Computed values

When Re on Zr's site in monoclinic ZrO2 [P21/c] (net spin 2 μB at charge -1 and 1 μB at charge -2, in a metastable form at charge -2) is calculated with HSE06 (remark: one charge is never the lowest (negative U)), the transition level above valence band (-1/-2) is 5.10 eV and the transition level below conduction band (-1/-2) is 0.19 eV. When a Lu atom occupying a Hf lattice site in o-HfO2 [No. 29] (total spin moment of 2 μB in the +1 charge state and 1 μB in the 0 charge state) is calculated with HISS (remark: the same atoms are lower as another defect; the host itself traps this carrier about as well; this method missed its lab check), the transition level above valence band (+1/0) is 0.88 eV and the transition level below conduction band (+1/0) is 6.09 eV.